Calculated properties

Q: What does HSE06 ΔSCF on r²SCAN geometries give for Na(Cu)-Mg(Cu) in cuprite Cu2O (charge +1, atom: Cu with 2 O at 1.98 to 1.99 Å, 1 Cu at 2.37 Å and 1 Na at 2.57 Å, 2.6 Å from the defect) (remark: such values missed their lab check, which had only other elements)?
A: The Cu 2p core-electron binding energy shift (ΔCEBE) relative to the pristine lattice is 0.33 eV.